{"compound": "SiAs", "space_group": "#227", "experimental value": "SiAs (C2/m): density 3.76 g/cm³", "method": "r²SCAN", "density [g/cm3]": 2.18, "ΔE vs. competing phases [meV per atom]": 243, "cohesion energy [eV/atom]": 3.64}
{"compound": "orthorhombic VInO4", "method": "r2SCAN+rVV10", "modulus of rigidity (G) [GPa]": 45, "E-modulus [GPa]": 116}